bare Ru(0001) slab, surface Ru atom (bonded to H and 9 Ru; level with the adsorbate-free surface's top heavy atom) beside intact adsorbed W(NtBu)2(NMe2)2, areal coverage of 0.63 per square nanometer; r2SCAN+rVV10 (remark: partly dissociated, with a bond stretched by over 18%; at best metastable, as a reacted form is lower); bond length Ru-H 2.04 Å; shortest bond length Ru-Ru 2.56 Å; longest bond length Ru-Ru 2.75 Å
α-cristobalite SiO2(101) with 4.9 single silanols per nm², band of the skeletal bend at C bonded to O and Ru (mixed with the skeletal bend at Ru bonded to six C and O; the highest in wavenumber of 3 such; 2 modes per cell) at the reacting site after the step Ru(chd)(CO)3 → Ru(chd)(CO)2* + CO (chd = 1,3-cyclohexadiene), 1.6 nm² cell; r2SCAN+rVV10 (remark: not checked against measurements; the product may have lower forms); infrared intensity (per cell, field normal to the surface) 9.0 km/mol
detachment of the CCHCHCHCH ring from Mo(cyclo[CCHCHCHCH])(CO)2(NO)* on Mo(321), with the ring and Mo(CO)2(NO) both remaining adsorbed; harmonic transition-state theory on optB88-vdW//rev-vdW-DF2 (remark: the same calculation in rev-vdW-DF2 missed its lab check on barriers); log10 of the backward rate constant in s⁻¹ (300 °C, per site at unit coverages) -2.6
Ga-Zn-O in the amorphous phase (Ga:Zn at. ratio 1:2), Zn atom (bonded to 3 O; to 4 O without the defect; 1.89 Å from the defect) at an O vacancy holding one H (charge -1; as H on metal; the missing O was bonded to 1 Ga and 3 Zn; nearest metals Zn at 1.8 Å, Zn at 1.9 Å, Zn at 1.9 Å, Ga at 2.3 Å and Zn at 3.2 Å); HSE06 on r2SCAN geometries (remark: such values missed their lab check; a learned potential made the glass; metals trap two of the electrons, and in HSE06 such forms are almost never as stable as charge +1); quadrupole coupling C_Q of ⁶⁷Zn 15.6 MHz
gaseous GeFBr3, name: tribromofluorogermane; binary-encounter-Bethe (BEB) theory on G0W0 levels//ωB97X-D3(BJ) (remark: not checked against measurements); electron-impact ionization rate coefficient (Maxwellian electrons, kT = 2 eV) 3.3e-16 m³/s; electron-impact ionization rate coefficient (Maxwellian electrons, kT = 3 eV) 3.1e-15 m³/s; electron-impact ionization rate coefficient (Maxwellian electrons, kT = 5 eV) 2.2e-14 m³/s; electron-impact ionization rate coefficient (Maxwellian electrons, kT = 10 eV) 1.1e-13 m³/s
a bilayer of H-MoSeTe (Te-Mo-Se from the bottom) on H-MoSeTe (Se-Mo-Te from the bottom) sliding from AbA BaB to AbA CbC stacking, sites lettered from the bottom, anions in capitals; optB86b-vdW (remark: not checked against measurements; sensitive to the choice of valence shells); interlayer binding energy (in AbA BaB stacking) 26.23 meV/Å²; sliding barrier (out of AbA BaB stacking) 49.70 meV per unit cell; sliding barrier per area (out of AbA BaB stacking) 4.949 meV/Å²; sliding barrier (out of AbA CbC stacking) 0.81 meV per unit cell; peak interlayer shear stress (out of AbA BaB stacking) 894 MPa
Ti(0001) with subsurface interstitial S, S: 1.9 at./nm², strongest-binding site ≤ 2.15 Å deep; RPBE on rescaled rev-vdW-DF2 geometries (remark: the same calculation in rev-vdW-DF2 missed its lab check on pure metals; magnetic, but relaxed without spin); absorption energy (S taken from gaseous H2S minus H2, negative if exothermic) -1.37 eV; energy relative to S on the surface 1.61 eV
reaction Rh(EtCp)(cod)* → Rh(cyclo[C(CHCH3)CHCHCHCH])(cod)* + H* on Rh(111) precovered with 5.7 CO per nm², 1.57 nm² cell, cod: 1,5-cyclooctadiene; rev-vdW-DF2 (remark: this method missed its lab check on clean surfaces' barriers); activation barrier from the adsorbed reactant 0.33 eV; energy of the transition state less that on the clean surface, both relative to the gas -1.03 eV
wurtzite aluminum nitride, (Ge_Al + Mg_Al) complex, charge +1, spin 1/2, about Cs symmetry, nucleus: Ge with 4 N at 1.85 to 1.88 Å, part of the defect, 4.95 Å from the atom with the most spin; r2SCAN on HSE06 geometries; quadrupole coupling eQVzz/h of ⁷³Ge 5.85 MHz; net spin on the atom (in its Voronoi cell) 0.001 electrons
monoclinic hafnium oxide, Ir_Hf, charge 0, spin 1/2, about C1 symmetry, nucleus: Ir with 6 O at 1.94 to 2.13 Å, part of the defect and with the most spin; HSE06 hybrid DFT; net spin on the atom (in its Voronoi cell) 0.749 electrons; net s spin on the atom (in its PAW sphere) 0.055 electrons; net p spin on the atom (in its PAW sphere) 0.006 electrons; net d spin on the atom (in its PAW sphere) 0.737 electrons; net f spin on the atom (in its PAW sphere) 0.001 electrons
substrate-free Hf0.5Zr0.5O2 film with a thickness of 6 cation layers, cut parallel to the (111) plane of the polar Pca21 crystal, polar axis c, Hf and Zr in alternate planes, with 1 × (OH⁻ added on the positive face and H⁺ added on the negative face), doped with 1 Ge for Hf per 45 Å² cell, dopants in the outermost cation layer at the polarization's positive face; r2SCAN on r2SCAN+rVV10 geometries (remark: not checked against measurements; sensitive to the arrangement of H); change on doping in the vacuum-level step (polarization's positive face minus polarization's negative face) 1.14 eV
cubic yttrium oxide, In diffusing interstitially, path: the lowest for long-range travel, charge +3; HSE06 hybrid DFT (remark: not checked against measurements); lowest principal value of the saddle's elastic dipole less the ground state's orientation average (positive if it expands the crystal) -6.4 eV; middle principal value of the saddle's elastic dipole less the ground state's orientation average (positive if it expands the crystal) 5.5 eV; highest principal value of the saddle's elastic dipole less the ground state's orientation average (positive if it expands the crystal) 18.4 eV
In-Zn-O in the amorphous phase (In:Zn at. ratio 1:1), O atom (bonded to 2 In and 1 Zn; to 3 In and 1 Zn without the defect; 2.12 Å from the defect) at interstitial H (charge +1; as a hydroxyl; nearest metals In at 2.6 Å, In at 2.6 Å, In at 2.8 Å, Zn at 2.9 Å and Zn at 3.1 Å); HSE06 on r2SCAN geometries (remark: such values missed their lab check; a learned potential made the glass); quadrupole coupling C_Q of ¹⁷O 3.82 MHz
GaAl7N8 (space group Cm), Mn on Ga's site, an ordered alloy; DD-RSH-CAM (remark: this method missed its lab check); lowest stable charge -1 e
in-plane diffusion of H in the Σ = 7 (321)[-111] symmetric tilt grain boundary of Ir (fcc); DFT (PBEsol) (remark: the same calculation in r2SCAN missed its lab check); segregation energy from its most stable site in bulk Ir (negative if bound) -0.71 eV
dissociation of [Ca(C2H3O2)(H2O)6]⁺ into [Ca(C2H3O2)(OH)(H2O)4], H2O and H⁺ in water, ligand, in any protonation state: acetate; r2SCAN-D4/SMD//B3LYP-D4 with 12 explicit outer waters (remark: the same calculation in ωB97M-V/SMD missed its lab check; the method's mean absolute error on like measurements is 2.6 log units); pKa at 25 °C 9.9
In-Ga-Zn oxide (amorphous, 4:1:1 metal atomic ratio), O atom (bonded to 2 In, 1 Ga and 1 Zn at 1.89 to 2.35 Å), melt-quench model no. 5, without defects; HSE06 on r2SCAN geometries (remark: such values missed their lab check; a learned potential made the glass); quadrupole coupling C_Q of ¹⁷O -1.40 MHz
H_i in the interfacial region of HfO2 on Ge(001), 0.4 Å into the Ge from interface 2, the lower (001) face of Ge against HfO2, bonded to 1 O at charge +1, bonded to 1 O at charge -1; HISS (remark: one site in one model; one charge is only metastable; includes a wider rearrangement of the stack; its rebonding leaves an atom further out short of a bond; the H stays a proton, with its electrons on the stack's own atoms; its depth differs with its charge; the same calculation in HSE06 missed its lab check); transition level above valence band of Ge (0/-1) -0.60 eV
tantalum carbide (space group Fm-3m, cubic), suspended (100)-oriented film, 2.23 nm in thickness,, 10-atomic-layer-thick film; PBEsol + non-self-consistent spin-orbit coupling on rescaled r2SCAN geometries; density of states at the Fermi level 0.289 states/(eV atom)
Ta(CH2)(CH3)2Cl2 + OH abstraction channel of the gas-phase O + Ta(CH3)3Cl2 reaction; PBE0-D3(BJ)//ωB97X-D3(BJ) (remark: the same calculation in ωB97M-V missed its lab check on transition metals' reaction enthalpies); reaction enthalpy at 298 K -30.3 kJ/mol
C:Hf0.5Zr0.5O2 (antipolar Pbca, C on 3.12% of anion sites, compensating V_O on 3.12% of O sites), fully relaxed, single Hf16Zr16C2O60 SQS; r2SCAN meta-GGA (remark: not checked against measurements); energy relative to the polar Pca21 phase -5.1 meV per formula unit
M-phase (P21/c) ZrO2 (-111) film with 6 layers of metal ions and vacuum on both sides, bare, Al_Zr (1) and F_O (1) per 44 Å² cell, both in the outermost cation layer; r2SCAN on r2SCAN+rVV10 geometries (remark: not checked against measurements); solution energy (taking up corundum and HF and giving off monoclinic ZrO2 and H2O) -0.569 eV per Al; change on doping in the vacuum-level step (face near the dopants minus far face) 0.01 eV
gaseous NbCl5(PMe3), name: pentachloro(trimethylphosphine)niobium; G0W0@ωB97X-D3(BJ)//ωB97X-D3(BJ) (remark: not checked against measurements); binding energy of occupied level 13 (counted from the highest, with levels of like energy grouped) 15.7 eV; binding energy of occupied level 14 (counted from the highest, with levels of like energy grouped) 16.2 eV; binding energy of occupied level 15 (counted from the highest, with levels of like energy grouped) 18.7 eV; binding energy of occupied level 16 (counted from the highest, with levels of like energy grouped) 23.3 eV; binding energy of occupied level 17 (counted from the highest, with levels of like energy grouped) 24.3 eV; binding energy of occupied level 18 (counted from the highest, with levels of like energy grouped) 24.7 eV
bixbyite In2O3(111) fluorinated to 3.4 bridge-bonded F atoms nm⁻², F atom (bonded to 3 In of the surface) of reacted MoF6 (split into F5MoO (with O from the slab, on In) and F (on In)), areal coverage of 0.56 per square nanometer; r2SCAN on r2SCAN+rVV10 geometries (remark: other products may be lower); Bader charge of F (ground state) -0.79 e; Bader charge of F (with the core hole, counting its charge) -0.06 e; adsorbate's gain of Bader electrons with the core hole (which overstates the charge transfer) 0.27